TiNiAs (P4/nmm) by r2SCAN -> bulk elastic modulus 173 GPa
BaCr2H6 (Cmmm) by r2SCAN -> spin polarisation of the current along its most favourable direction 0.0 %, max. AM spin splitting 0.00 eV, average altermagnetic (AM) splitting of opposite-spin bands 0.000 eV
KYCo2O5 (P-421m) by r2SCAN+U -> magnetization M 0.00 μB per atom
Sr<sub>4</sub>MnSnO<sub>8</sub> (P4/mmm) by r2SCAN+U -> calculated band-gap energy 0.82 eV
Na<sub>2</sub>HgSe<sub>4</sub> (I-42d) by r2SCAN -> magnetization M 0.00 μB per atom
Pb<sub>3</sub>O(OH)<sub>2</sub>I<sub>2</sub> (C2/m) by r2SCAN -> calculated minimum direct band gap 2.95 eV
TaPt<sub>2</sub>Zn (I4/mmm) by r2SCAN -> magnetization M 0.18 μB per atom
PtCOI<sub>2</sub> (P-1) by r2SCAN+rVV10 -> volume per atom 28.8 Å3/atom
Ba<sub>3</sub>ZnN (C2/m) by r2SCAN+rVV10 -> magnetization M 0.00 μB per atom
Li<sub>2</sub>ZnAl<sub>2</sub>S<sub>5</sub> (P2<sub>1</sub>) by r2SCANh -> volume per atom 19.7 Å3/atom
PbO (lead(II) oxide) (R3m) by HSE06 -> calculated band-gap energy 0.76 eV [experiment: PbO (phase not stated): band gap = 2.8 eV]
Tl<sub>3</sub>AsSe<sub>3</sub> (thallium arsenic selenide) (R3m) by PBE -> volume per atom 37.6 Å3/atom